Calculated properties

Crystal, Case, Method, Remark, Result
vacuum-separated ZrO2 (112) slab containing 8 cation planes and constructed from the tetragonal structure (space group P42/nmc), "Miller indices refer to a 3.6 × 3.6 × 5.2 Å cell, 1 O per 37 Å² cell on each surface replaced by 2 F each", r2SCAN+rVV10, not checked against measurements; it may have no barrier to the lower form; only metastable, "average Bader charge on the cations of cation plane 1, counting inwards from the surface (mean of the two sides) 2.69 e; average Bader charge on the cations of cation plane 2, counting inwards from the surface (mean of the two sides) 2.67 e; average Bader charge on the cations of cation plane 3, counting inwards from the surface (mean of the two sides) 2.69 e; average Bader charge on the cations of cation plane 4, counting inwards from the surface (mean of the two sides) 2.68 e"
free-standing (011) slab of monoclinic (P21/c) HfO2 with 8 cation layers, "37 Å² surface cell, 5 H2O added to each of the top and bottom faces", r2SCAN+rVV10, not checked against measurements, "average Bader charge on the cations of cation plane 1, counting inwards from the surface (mean of the two sides) 2.68 e; average Bader charge on the cations of cation plane 2, counting inwards from the surface (mean of the two sides) 2.65 e; average Bader charge on the cations of cation plane 3, counting inwards from the surface (mean of the two sides) 2.65 e; average Bader charge on the cations of cation plane 4, counting inwards from the surface (mean of the two sides) 2.65 e"
free-standing (-101) slab of monoclinic (P21/c) Hf0.5Zr0.5O2 with 3 cation layers, "alternating Hf/Zr atomic layers, clean surfaces", r2SCAN+rVV10, "not checked against measurements; the film left that phase as it relaxed, and what it became depends on the search", "average Bader charge on the cations of cation plane 1, counting inwards from the surface (mean of the two sides) 2.60 e; average Bader charge on the cations of cation plane 2, counting inwards from the surface (mean of the two sides) 2.64 e"
free-standing brookite TiO2 nanosheet with (001) faces and 6 cation layers, "indexed with a = 9.2 Å, b = 5.4 Å, c = 5.1 Å, coverage of 2 NH3 per 50 Å² on each surface", r2SCAN+rVV10, not checked against measurements, "average Bader charge on the cations of cation plane 1, counting inwards from the surface (mean of the two sides) 2.29 e; average Bader charge on the cations of cation plane 2, counting inwards from the surface (mean of the two sides) 2.34 e; average Bader charge on the cations of cation plane 3, counting inwards from the surface (mean of the two sides) 2.35 e"
"free-standing α-Ga2O3(11-20) thin film (corundum, R-3c, 7 cation layers)", "hkl relative to a 5.0 Å × 5.0 Å × 13.4 Å cell, unpassivated", r2SCAN+rVV10, not checked against measurements, "average Bader charge on the cations of cation plane 1, counting inwards from the surface (mean of the two sides) 1.91 e; average Bader charge on the cations of cation plane 2, counting inwards from the surface (mean of the two sides) 1.97 e; average Bader charge on the cations of cation plane 3, counting inwards from the surface (mean of the two sides) 1.98 e; average Bader charge on the cations of cation plane 4, counting inwards from the surface (mean of the two sides) 1.98 e"